With r²SCAN+D3(BJ), we obtain for the (110) surface of MgYAuCu in F-43m (9.5 Å film) a density of states within about 0.2 eV of the Fermi level of 0.723 states/eV per atom. Calculations on Ti6Bi2N in P-3m1, no. 164 with HSE06 yield a density of states within about 0.2 eV of the Fermi level of 0.586 states/eV per atom. With r2SCAN, we obtain for Pd4Au4Bi in I4/mmm, no. 139 a density of states within about 0.2 eV of the Fermi level of 0.357 states/eV per atom. Calculations on a (100)-oriented surface of Cs2NbCl4I2 in I4/mmm, no. 139 (d_slab = 3.9 Å) with r2SCAN yield a density of states within about 0.2 eV of the Fermi level of 1.480 states/eV per atom. With LDA, we obtain for a (010)-oriented surface of MoSi3C4 in Cm, no. 8 (d_slab = 7.7 Å) a density of states within about 0.2 eV of the Fermi level of 0.346 states/eV per atom. Calculations on Ti2PdN in P63/mmc with r²SCAN+D3(BJ)-ATM yield a density of states within about 0.2 eV of the Fermi level of 0.755 states/eV per atom. With r²SCAN+SOC, we obtain for a (100)-oriented surface of TiPt5 in Cmmm, no. 65 (d_slab = 5.8 Å) a density of states within about 0.2 eV of the Fermi level of 0.743 states/eV per atom. Calculations on a (100)-oriented surface of IrB2 in Pmmn, no. 59 (d_slab = 7.8 Å) with HSE03 yield a density of states within about 0.2 eV of the Fermi level of 0.173 states/eV per atom. Calculations on the (10-10) surface of Li2IrSi3 in P63/mmc (8.6 Å film) with r2SCAN yield a density of states within about 0.2 eV of the Fermi level of 0.262 states/eV per atom. Calculations on a slab model of the (110) surface of NbRhAl2 (slab thickness of about 8 Å, surface indexed in the ordered cell) with vdW-DF3-opt1 yield a density of states within about 0.2 eV of the Fermi level of 0.636 states/eV per atom. With HISS+SOC, we obtain for a slab model of the (010) surface of MgPd3P (slab thickness of about 8 Å, surface indexed in the ordered cell) a density of states within about 0.2 eV of the Fermi level of 0.360 states/eV per atom. Calculations on a (100)-oriented surface of BaZn2AlGe in I4mm, no. 107 (d_slab = 6.7 Å) with PBEsol yield a density of states within about 0.2 eV of the Fermi level of 0.424 states/eV per atom. With r²SCAN+SOC, we obtain for the (110) surface of SrSc4Zn5 in P4/mmm (9.6 Å film) a density of states within about 0.2 eV of the Fermi level of 0.931 states/eV per atom. Calculations on the (10-10) surface of IrCo2Pt in R-3m (7.6 Å film) with PBEsol yield a density of states within about 0.2 eV of the Fermi level of 1.461 states/eV per atom, a spin polarisation near the Fermi level of -29.24 % and a largest spin moment on one atom of 1.933 μB. With HSE06, we obtain for Mg5Rh4Pd in P4/mmm a density of states within about 0.2 eV of the Fermi level of 0.292 states/eV per atom. With PBEsol, we obtain for the (110) surface of FeSi2 in Fm-3m (7.6 Å film) a density of states within about 0.2 eV of the Fermi level of 0.706 states/eV per atom.